According to optB88-vdW, HfNi₂Si₂ [I4/mmm] has a mean atomic volume of 13.7 Å^3/atom.

According to DFT-PBEsol, Cs₄H₃Br [Pmmm] (remark: doubtful) has a CBM effective mass of 0.60 m_0.